Calculated properties

optB86b-vdW predicts that Ca2CuO2Cl (space group R-3m) has a ρ of 3.26 g/cc and a signed distance to the hull of all other phases (positive above) of 1 meV per atom.